| compound | case | method | remark | result |
|---|---|---|---|---|
| the gas-phase abstraction BCl3 + CH3 → BCl2 + CH3Cl | - | r2SCAN-D4//ωB97X-D3(BJ) | - | reaction enthalpy at 298 K 146.8 kJ/mol |
| gas-phase reaction W(NtBu)2(NMe2)2 → W(NtBu)2H(NMe2) + MeN=CH2 | - | ωB97M(2)//PBE0-D3(BJ) | not checked against measurements | reaction enthalpy at 298 K 157.5 kJ/mol |
| gas-phase silylation reaction Rh(CH₂CHCH₂)(CO)₂ + Si₂H₆ → Rh(SiH₃)(CO)₂ + SiH₃CH₂CHCH₂ | - | PW6B95-D3(BJ)//ωB97X-D3(BJ) | not checked against measurements | reaction enthalpy at 298 K 56.6 kJ/mol |
| the gas-phase reaction SeH(iBu) → SeH2 + Me2C=CH2 | - | ωB97M-V//PBE0-D3(BJ) | not checked against measurements | reaction enthalpy at 298 K 66.0 kJ/mol; Gibbs energy of reaction at 298 K and 1 bar 22 kJ/mol; Gibbs energy of reaction at 500 K and 1 bar -8 kJ/mol; Gibbs energy of reaction at 700 K and 1 bar -39 kJ/mol |
| gas-phase reaction AlH2(Me-amd) → AlH(CH3NC(CH2)NCH3) + H2 | Me-amd: N,N'-dimethylacetamidinate | ωB97M(2)//PBE0-D3(BJ) | the same calculation in ωB97M-V missed its lab check | reaction enthalpy at 298 K 157.7 kJ/mol |
| gas-phase reaction WO2Br → WO2 + Br | - | ωB97M-V//PBE0-D3(BJ) | not checked against measurements; spin-contaminated | reaction enthalpy at 298 K 396.3 kJ/mol |
| gas-phase reaction Ru(C6H6) + Si(OH)(NH2)3 → RuH(OSi(NH2)3)(C6H6) | second reactant: a molecular model of a silanol on nitride; surface modeled: silicon nitride | PW6B95-D3(BJ)//ωB97X-D3(BJ) (ωB97X-V for some structures) | not checked against measurements | reaction enthalpy at 298 K -146.8 kJ/mol |
| gas-phase reaction Ti(NEtMe)4 + NH3 → Ti(NH2)(NEtMe)3 + HNEtMe | - | ωB97M-V//PBE0-D3(BJ) | not checked against measurements | reaction enthalpy at 298 K 7.7 kJ/mol; Gibbs energy of reaction at 298 K and 1 bar -4 kJ/mol; Gibbs energy of reaction at 500 K and 1 bar -14 kJ/mol; Gibbs energy of reaction at 700 K and 1 bar -25 kJ/mol |